1. Pt-for-Mo substitution in amorphous MoN, mean across local environments, one per site: RPBE on r²SCAN geometries (remark: not checked against measurements; a learned potential made the glass; sites were chosen for an easy hop of the host's atom) E$_{m}$ (hop into adjacent Mo vacancy) 0.59 eV
2. Sn on Mo's site in amorphous MoN, mean over sites: RPBE on r²SCAN geometries (remark: not checked against measurements; a learned potential made the glass; other atoms move most in some hops; sites were chosen for an easy hop of the host's atom) E$_{m}$ (hop into adjacent Mo vacancy) 0.49 eV